Compound, Symmetry, Method, Energy offset ΔE to the next same-spin valence band [eV]
rock-salt manganese telluride, Fm-3m, r2SCAN+rVV10, 0.00
Ni₂O₆TeTl₂, C2/m, r2SCAN+U, 0.22
Cs4MnAs2Cl12, R-3m, r2SCAN+U+rVV10, 0.15
CaVSeO6, P-31c, r2SCAN, 0.00
CdGdRbTe₃, Cmcm, r2SCAN+rVV10, 0.05
CoO₆Pb₂Po, P-1, r2SCAN+U, 0.07
Cl₆CsFe₂, C2, r2SCAN+U+rVV10, 0.00
RbCoSeCl6, P1, r2SCAN+U+rVV10, 0.38